RPBE//rev-vdW-DF2 gives the reaction CHCHCCCH* → CHCHC* + CHC* on Co/Si-terminated CoSi(100) a forward barrier E_a,fwd, referenced to the adsorbed reactant of 1.19 eV.

RPBE//rev-vdW-DF2 predicts that the reaction Si(CH3)(N(C(CH3)(NCH3))(CH3))* → Me-amd* + SiCH3* on Ni(111) (Me-amd: N,N'-dimethylacetamidinate) has a forward barrier E_a,fwd, referenced to the adsorbed reactant of 0.20 eV.

rev-vdW-DF2 predicts that the reaction Co(cyclo[CCHCHCHCH])(CO)2* → Co(CO)2* + cyclo[CCHCHCHCH]* on Co(0001) (remark: this method missed its lab check) has a forward barrier E_a,fwd, referenced to the adsorbed reactant of 0.81 eV.

rev-vdW-DF2 gives *AlClF2 → *AlF2 + *Cl on the Al/Ni-terminated NiAl(110) facet (remark: this method missed its lab check; the saddle has no imaginary mode on a rigid slab) a forward barrier E_a,fwd, referenced to the adsorbed reactant of 0.53 eV and a transition-state energy referenced to the vapor-phase reactant of -1.37 eV.

rev-vdW-DF2 gives the reaction MoO(Cp)* → Mo(Cp)* + O* on Mo(321) (remark: this method missed its lab check) a forward barrier E_a,fwd, referenced to the adsorbed reactant of 0.44 eV.

rev-vdW-DF2 gives Ru–CH3NC(CH3)NCH2 bond cleavage in adsorbed Ru(CH3NC(CH3)NCH2) on Ru(10-11), with both fragments staying adsorbed (remark: this method missed its lab check; an earlier saddle may be higher) a forward barrier E_a,fwd, referenced to the adsorbed reactant of 0.45 eV.

RPBE//rev-vdW-DF2 predicts that the reaction NH2* → NH* + H* on Ir(211) precovered with 9.1 NH per nm² (1.09 nm² cell) (remark: the layer rearranges into a higher form than its reference, and a lower one may exist) has a forward barrier E_a,fwd, referenced to the adsorbed reactant of 1.30 eV, an E_a of the reverse step, with the products adsorbed apart as the reference of 0.66 eV and a ΔE_a,app (covered − clean), with gas-phase reference states of 1.13 eV.

r²SCAN+rVV10//rev-vdW-DF2 gives the reaction cyclo[C(CH2CH3)(SiCl3)CHCHCHCH]* → (EtCp)* + SiCl3* on Ru/Si-terminated CsCl-type RuSi(110) (remark: the same calculation in rev-vdW-DF2 missed its lab check; a much lower path may exist) a forward barrier E_a,fwd, referenced to the adsorbed reactant of 1.46 eV and a transition-state energy referenced to the vapor-phase reactant of 0.38 eV.

rev-vdW-DF2 gives the bond scission of adsorbed CH2OH that gives CH2* and OH* on the Si-terminated (110) surface of Mo5Si3 (remark: this method missed its lab check) a forward barrier E_a,fwd, referenced to the adsorbed reactant of 0.44 eV.

r²SCAN+rVV10//rev-vdW-DF2 gives the reaction Rh(cod)* → Rh* + cod* on Rh(211) (cod: 1,5-cyclooctadiene) (remark: the same calculation in rev-vdW-DF2 missed its lab check; DFT didn't follow the whole path; the slab's lower magnetic state isn't used) a forward barrier E_a,fwd, referenced to the adsorbed reactant of 1.39 eV.

RPBE//rev-vdW-DF2 predicts that the reaction ScCp3* → Sc(cyclo[CCHCHCHCH])Cp2* + H* on Al/Sc-terminated Al3Sc(111) (remark: a lower path, on which other bonds change too, may exist) has a forward barrier E_a,fwd, referenced to the adsorbed reactant of 1.16 eV and a transition-state energy referenced to the vapor-phase reactant of 0.93 eV.

rev-vdW-DF2 gives Mo(NH)F2(ad) → MoNF2(ad) + H(ad) on β-Mo2N(001) (Mo/N-terminated) (remark: this method missed its lab check; the barrier may be too low, as DFT didn't follow the whole path) a forward barrier E_a,fwd, referenced to the adsorbed reactant of 1.13 eV.

rev-vdW-DF2 gives the reaction cyclo[C(CH3)(Si)CHCHCHCH]* → (MeCp)* + Si* on Si-terminated PtSi(011) (axes b < a < c) (remark: this method missed its lab check) a forward barrier E_a,fwd, referenced to the adsorbed reactant of 0.75 eV.

r²SCAN+rVV10//rev-vdW-DF2 gives the reaction TiCpCl* → TiCl* + (Cp)* on Si-terminated C54-TiSi2(111) (remark: the same calculation in rev-vdW-DF2 missed its lab check; the saddle is mainly another motion than the bond's breaking) a forward barrier E_a,fwd, referenced to the adsorbed reactant of 1.41 eV.

RPBE//rev-vdW-DF2 predicts that the reaction SiN(C(CH3)(NCH(CH3)2))(CH(CH3)2)* → iPr-amd* + Si* on Si-terminated NiSi2(111) (iPr-amd: N,N'-diisopropylacetamidinate) has a forward barrier E_a,fwd, referenced to the adsorbed reactant of 1.07 eV.

rev-vdW-DF2 gives *Ti(CH3)Cl → *Ti(CH3) + *Cl on the N/Ti-terminated TiN(100) facet (remark: this method missed its lab check; the top lies below the separated reactants or products) a forward barrier E_a,fwd, referenced to the adsorbed reactant of 1.54 eV.

rev-vdW-DF2 gives the SiCl3CH3* fragmentation step giving CH3* + SiCl3* on a NiSi(111) slab with an Ni/Si mixed termination (remark: this method missed its lab check; only an estimate, as no saddle converged) a forward barrier E_a,fwd, referenced to the adsorbed reactant of 1.07 eV and a transition-state energy referenced to the vapor-phase reactant of 0.62 eV.

optB88-vdW//rev-vdW-DF2 predicts that the reaction CH2NH* → CH2* + NH* on Si-terminated Mo3Si(110) (remark: the same calculation in rev-vdW-DF2 missed its lab check) has a forward barrier E_a,fwd, referenced to the adsorbed reactant of 1.37 eV and a transition-state energy referenced to the vapor-phase reactant of -0.29 eV.

optB88-vdW//rev-vdW-DF2 predicts that SiHCl* dissociation to SiH* + Cl* on Ni-terminated δ-Ni2Si(100) (cell axes ordered b < a < c) (remark: the same calculation in rev-vdW-DF2 missed its lab check) has a forward barrier E_a,fwd, referenced to the adsorbed reactant of 0.24 eV.

RPBE//rev-vdW-DF2 gives the reaction Al(EtCp)(CH3)2* → Al(CH3)2* + (EtCp)* on Al/Ir-terminated IrAl(110) a forward barrier E_a,fwd, referenced to the adsorbed reactant of 0.47 eV and a transition-state energy referenced to the vapor-phase reactant of -0.53 eV.

r²SCAN+rVV10//rev-vdW-DF2 gives CH2C(CH)CH* → CHC(CH)CH* + H* on the Si-terminated (10-11) surface of hexagonal MoSi2 (remark: the same calculation in rev-vdW-DF2 missed its lab check; a much lower path may exist) a forward barrier E_a,fwd, referenced to the adsorbed reactant of 0.96 eV.

rev-vdW-DF2 gives the reaction Ti(Cp)* → Ti(cyclo[CCHCHCHCH])* + H* on Al-terminated γ-TiAl(110) (remark: this method missed its lab check) a forward barrier E_a,fwd, referenced to the adsorbed reactant of 1.67 eV.

r²SCAN+rVV10//rev-vdW-DF2 predicts that the bond scission of adsorbed SiH3SiH2SiH2 that gives SiH3SiH2* and SiH2* on the Si-terminated (10-12) surface of TaSi2 (remark: the same calculation in rev-vdW-DF2 missed its lab check) has a forward barrier E_a,fwd, referenced to the adsorbed reactant of 0.58 eV.

optB88-vdW//rev-vdW-DF2 gives *Al(CH3)3Cl → *Al(CH3)3 + *Cl on the Al/Co-terminated CoAl(110) facet (remark: the same calculation in rev-vdW-DF2 missed its lab check; the barrier may be too low, as DFT didn't follow the whole path) a forward barrier E_a,fwd, referenced to the adsorbed reactant of 0.13 eV.